{"formula": "Hf2Zr2S3Se5", "sg": "P1", "case": "neutral S vacancy (site 3 of 3), 24-atom cell", "xc": "r2SCAN+D3(BJ)", "remark": "doubtful: the moment doesn't fit the electron count, so bands are partly filled on this k-mesh", "total spin magnetic moment of the cell [μ_B]": 1.701, "maximum atom-resolved spin moment [μ_B]": 0.336}
{"formula": "trirutile Ta2MgO6", "case": "Sc_Ta center, site fraction 1/8", "xc": "r2SCAN+D3(BJ)-ATM", "remark": "doubtful: the moment doesn't fit the electron count, so bands are partly filled on this k-mesh", "total spin magnetic moment of the cell [μ_B]": 0.895, "maximum atom-resolved spin moment [μ_B]": 0.255}
{"formula": "CaSnO3", "sg": "Pnma", "case": "Bi substituting for Sn, 1 in 8", "xc": "GGA-PBEsol", "total spin magnetic moment of the cell [μ_B]": 0.947, "maximum atom-resolved spin moment [μ_B]": 0.136}
{"formula": "FeLa2LiO6", "sg": "R-3", "case": "S_O center, x_S = 8.33%", "xc": "GGA-PBEsol", "remark": "not the ground state", "total spin magnetic moment of the cell [μ_B]": 6, "maximum atom-resolved spin moment [μ_B]": 2.200}
{"formula": "CuAgF6", "sg": "R-3", "case": "Au_Cu center, site fraction 1/4", "xc": "GGA-PBEsol", "total spin magnetic moment of the cell [μ_B]": 2}
{"formula": "tetragonal MnN", "case": "Cd_Mn center, site fraction 1/16", "xc": "HSEsol", "total spin magnetic moment of the cell [μ_B]": 5.276, "maximum atom-resolved spin moment [μ_B]": 3.743}
{"formula": "AuSr4N2I", "sg": "R-3m", "case": "neutral V_Au center, supercell of 32 atoms", "xc": "r²SCAN", "total spin magnetic moment of the cell [μ_B]": 1, "maximum atom-resolved spin moment [μ_B]": 0.043}
{"formula": "stannite-type ZnCu2GeS4", "case": "Mo_Zn center, site fraction 1/5", "xc": "r²SCAN", "total spin magnetic moment of the cell [μ_B]": 2, "maximum atom-resolved spin moment [μ_B]": 0.935}
{"formula": "β-U2N3", "case": "Hf_U center, site fraction 1/12", "xc": "HSE", "total spin magnetic moment of the cell [μ_B]": 16, "maximum atom-resolved spin moment [μ_B]": 1.381}
{"formula": "SnRu", "sg": "Pm-3m", "case": "neutral H_i center, supercell of 32 atoms", "xc": "MS-PBEl", "remark": "doubtful: the moment doesn't fit the electron count, so bands are partly filled on this k-mesh", "total spin magnetic moment of the cell [μ_B]": 1.466, "maximum atom-resolved spin moment [μ_B]": 0.233}
{"formula": "Fe4CoPtNi2", "sg": "Pmm2", "case": "Cr substituting for Fe (next to 4 Co, 4 Fe, 2 Ni and 2 Pt), 1 in 16", "xc": "r²SCAN", "remark": "doubtful", "total spin magnetic moment of the cell [μ_B]": 54.78, "maximum atom-resolved spin moment [μ_B]": 3.160}
{"formula": "cubic CaF2", "case": "Pd_Ca center, site fraction 1/8", "xc": "r²SCAN", "total spin magnetic moment of the cell [μ_B]": 2, "maximum atom-resolved spin moment [μ_B]": 1.547}
{"formula": "Sc2Ba2O5", "sg": "Pbam", "case": "Cs_Ba center, site fraction 1/8", "xc": "r²SCAN", "total spin magnetic moment of the cell [μ_B]": 0.999, "maximum atom-resolved spin moment [μ_B]": 0.216}
{"formula": "PtCuF6", "sg": "P-1", "case": "Cr_Pt center, site fraction 1/6", "xc": "GGA-PBEsol", "remark": "doubtful: the moment doesn't fit the electron count, so bands are partly filled on this k-mesh", "total spin magnetic moment of the cell [μ_B]": 7.876, "maximum atom-resolved spin moment [μ_B]": 1.645}
{"formula": "CrRbSe2", "sg": "R3m", "case": "neutral V_Se center (site 2 of 2), supercell of 28 atoms", "xc": "GGA-PBEsol", "total spin magnetic moment of the cell [μ_B]": 23, "maximum atom-resolved spin moment [μ_B]": 3.094}
{"formula": "VKCl6", "sg": "F-43m", "case": "Mo_V center, site fraction 1/4", "xc": "GGA-PBEsol", "total spin magnetic moment of the cell [μ_B]": 1, "maximum atom-resolved spin moment [μ_B]": 0.374}
{"formula": "PdBaI4O12", "sg": "P1", "case": "Sn_I center (site 3 of 4), x_Sn = 25%", "xc": "PBEsol+SOC", "total spin magnetic moment of the cell [μ_B]": 0.992, "maximum atom-resolved spin moment [μ_B]": 0.433, "highest atom-resolved orbital moment m_L in absolute value [μ_B]": 0.131}
{"formula": "MgSeO4", "sg": "Pnma", "case": "P substituting for O (site 3 of 3), 1 in 32", "xc": "r2SCAN+D4", "total spin magnetic moment of the cell [μ_B]": 1, "maximum atom-resolved spin moment [μ_B]": 0.402}
{"formula": "Co2AsO4Cl", "sg": "P21/m", "case": "Si_As center, site fraction 1/4", "xc": "r²SCAN", "total spin magnetic moment of the cell [μ_B]": 25, "maximum atom-resolved spin moment [μ_B]": 2.722}
{"formula": "CdMgCs2P2", "sg": "P-4m2", "case": "neutral V_P center, supercell of 24 atoms", "xc": "r²SCAN", "remark": "doubtful", "total spin magnetic moment of the cell [μ_B]": 0.407, "maximum atom-resolved spin moment [μ_B]": 0.053}
{"formula": "NaBiF6", "sg": "R-3", "case": "neutral F vacancy, 32-atom cell", "xc": "LDA", "total spin magnetic moment of the cell [μ_B]": 1, "maximum atom-resolved spin moment [μ_B]": 0.342}
{"formula": "FeSO4F", "sg": "C2/c", "case": "Sn substituting for Fe, 1 in 4", "xc": "HLE16", "remark": "not the ground state", "total spin magnetic moment of the cell [μ_B]": 14, "maximum atom-resolved spin moment [μ_B]": 4.045}
{"formula": "wurtzite ZnTe", "case": "Fe_Zn center, x_Fe = 12.5%", "xc": "BLYP", "total spin magnetic moment of the cell [μ_B]": 4, "maximum atom-resolved spin moment [μ_B]": 3.412}
{"formula": "MnSe2O5", "sg": "C2/c", "case": "neutral Mn vacancy, 32-atom cell", "xc": "r2SCAN+rVV10", "total spin magnetic moment of the cell [μ_B]": 13, "maximum atom-resolved spin moment [μ_B]": 4.293}